We ran r2SCAN+rVV10 on a surface Ti atom (bonded to 5 N, and to Si of the adsorbate; level with the adsorbate-free surface's top heavy atom) beside the adsorbed product of the step Si2H6 → SiH3* + SiH3* on clean TiN(100) surface (at a coverage of 0.86/nm²) (remark: the product may have lower forms) and found that its distance from Ti to its nearest bonded N neighbour is 2.03 Å, its largest bond length d(Ti–N) is 2.23 Å and its bond length between surface Ti and adsorbate Si is 2.65 Å.